Computed values

Calculations on YNbO4 (yttrium niobate) (space group Cmmm) (P = 3 GPa) with r2SCAN yield a longest Nb bond length in the first coordination shell of 2.046 Å and a dilatation ΔV/V of -1.608 %.
Calculations on NbWMo2S8 (space group Pmm2) (-2% axial strain in the [010] direction) with rev-vdW-DF2 yield a longest Nb bond length in the first coordination shell of 2.453 Å and an average transverse strain of 0.090 %.